r²SCAN run on Fe2Al2Si3 (space group C2/m) finished: density ρ = 4.22 g/cm3, decomposition energy ΔEd (compound minus competing phases) = 101 meV/atom, E_coh = 4.51 eV atom⁻¹, density of states at the Fermi level = 0.39 per eV per atom